Computed values

| compound | space group | system | method | remark | result |
|---|---|---|---|---|---|
| Ba2Ru7O18(001) slab | No. 2 | terminated by O over Ba, from the bulk band edges | r²SCAN | - | IP 4.57 eV |
| thorium nitride bromide | No. 129 | nitrogen vacancy (V_N) | r2SCAN+rVV10 with HSE06 band edges | further charges may be stable | number of unpaired spins in charge state +3 0.00; number of unpaired spins in charge state +2 1; number of unpaired spins in charge state +1 0.00 |
| BeAl2SiN4 | I-42m | Be on Al's site | r2SCAN with HSE06 band edges | further charges may be stable | free-to-bound emission linewidth at 300 K (electron capture in charge state 0) 0.73 eV |
| beta-MoB2 | R-3m | neutral Mo vacancy, Mo-rich | r²SCAN | - | defect formation enthalpy ΔH_f 2.98 eV |
| C2H5NaO6P2Zn | P21/c | N on O's site, site 4e at 0.38 0.54 0.08 | r2SCAN+rVV10 with HSE06 band edges | - | number of unpaired spins in charge state +1 0.00; number of unpaired spins in charge state 0 1; number of unpaired spins in charge state -1 0.00 |
| pyrite-type ruthenium disulphide | No. 205 | sulfur-site chlorine (Cl_S), in the growth that favours it most | r2SCAN with HSE06 band edges | - | formation energy (charge +1, Fermi level at VBM) -0.04 eV; formation energy (charge 0, Fermi level at VBM) 1.39 eV |
| 1T-platinum(IV) sulfide | - | self-localized hole | r2SCAN+rVV10 | no self-trapped carrier was found | self-trapping energy 0.00 eV |
| cubic yttrium(III) oxide | No. 206 | vacancy-zirconium pair (V_Y–Zr_Y) | PBE0 | the host may rearrange around Zr_Y–v_Y(+2); the host may rearrange around Zr_Y–v_Y(+1) | (+1/+2) defect level above the top of the valence band 1.06 eV |
| baddeleyite-type hafnium dioxide | - | nitrogen-indium pair (N_O–In_Hf) | r²SCAN | - | minimum computed energy of the pair at 3.84 Å relative to the pair at its shortest separation (total charge -2) -0.06 eV; minimum computed energy of the pair at 4.02 Å relative to the pair at its shortest separation (total charge -2) -0.03 eV; minimum computed energy of the pair at 4.24 Å relative to the pair at its shortest separation (total charge -2) -0.06 eV; minimum computed energy of the pair at 4.36 Å relative to the pair at its shortest separation (total charge -2) -0.07 eV; minimum computed energy of the pair at 4.45 Å relative to the pair at its shortest separation (total charge -2) -0.04 eV; minimum computed energy of the pair at 4.49 Å relative to the pair at its shortest separation (total charge -2) 0.01 eV |
| NaLiCO3 | P1 | (011) surface, ending in Na over Na and O, from the bulk band edges | HSE06 | - | CBM depth below vacuum -0.78 eV |
| Ag2InGaSe4 | I-4 | Mg on In's site, in the growth that favours it most | r2SCAN+rVV10 with HSE06 band edges | - | formation energy (charge 0, Fermi level at VBM) 0.93 eV; formation energy (charge -1, Fermi level at VBM) 0.98 eV |
| NpO2(SeO3) | No. 11 | - | r2SCAN+rVV10 | - | theoretical E_g (1L) 0.96 eV; theoretical monolayer direct band gap 0.96 eV; theoretical monolayer bandgap with SOC 0.63 eV |
| Ruddlesden–Popper BaLa2In2O7 | - | lanthanum-site zirconium (Zr_La) | r2SCAN with HSE06 band edges | - | (-1/+1) defect level above the top of the valence band 3.66 eV; (-1/+1) defect level below the bottom of the conduction band 0.42 eV |
| Ba4TiP4(110) slab | No. 218 | terminated by Ba (out of BaP) over P, Ba, Ba2TiP2, P, Ba, P, BaP, TiP, Ba, BaP and BaP, from the bulk band edges | HSE06 | - | CBM depth below vacuum 1.04 eV |
| wurtzite magnesium telluride | No. 186 | tellurium vacancy (V_Te), in the growth that favours it most | r2SCAN+rVV10 with HSE06 band edges | further charges may be stable | E_form (E_F at midgap) 1.98 eV |
| P2S7(110) slab | No. 14 | terminated by S (out of PS) over S, S, P (out of PS) and S | r2SCAN+rVV10 | - | Δz of surface S (positive away from the slab center) 0.01 Å |